{"compound": "MoFeCo6", "space_group": "P4/mmm", "method": "r2SCAN meta-GGA", "reflection dip wavelength λ_dip [nm]": 420, "minimum reflectance of the dip [%]": 63}
{"compound": "Ca2RuSn2", "space_group": "C2/m", "method": "r2SCAN meta-GGA", "reflectivity (450 nm) [%]": 45, "reflectivity (550 nm) [%]": 46, "reflectivity (633 nm) [%]": 46, "reflectivity (650 nm) [%]": 47}
{"compound": "Cu2NiBr8", "space_group": "P-1", "method": "r2SCAN+U+rVV10", "ΔEf [eV per atom]": -0.3}
{"compound": "K3Fe2(PO4)3", "space_group": "C2/c", "method": "r2SCAN+U", "NN P–O separation [Å]": 1.51, "NN Fe–O separation [Å]": 1.90, "NN K–O separation [Å]": 2.66}
{"compound": "Ta2NiIr", "space_group": "P4/mmm", "method": "r2SCAN meta-GGA", "interband ε2 at 0.5 eV": 57, "interband ε2 at 0.75 eV": 38, "interband ε2 at 1 eV": 30, "interband ε2 at 1.25 eV": 29, "interband ε2 at 1.5 eV": 28, "interband ε2 at 2 eV": 31}
{"compound": "SrMgSbBr", "space_group": "R-3m", "method": "HSE06 hybrid DFT", "calculated direct band gap [eV]": 2.51, "calculated band-gap energy (incl. SOC) [eV]": 1.84, "calculated spin-orbit-corrected direct band-gap energy [eV]": 2.30}
{"compound": "Pd5AuSn4", "space_group": "Immm", "method": "r2SCAN meta-GGA", "per-atom electron population of the occupied Pd(4d) states": 9.4, "occupied Pd 4d band center relative to the Fermi level [eV]": -3.23, "per-atom electron population of the occupied Au(5d) states": 9.7, "occupied Au 5d band center relative to the Fermi level [eV]": -4.74, "per-atom electron population of the occupied Sn(5s) states": 1.5, "occupied Sn 5s band center relative to the Fermi level [eV]": -7.56}
{"compound": "hexaindium heptasulfide", "space_group": "P2_1/m", "method": "r2SCAN meta-GGA", "C44 [GPa]": 28.6, "C55 [GPa]": 14.1, "C66 [GPa]": 26.2, "C15 [GPa]": 1.9, "C25 [GPa]": 2.6, "C35 [GPa]": 3.0}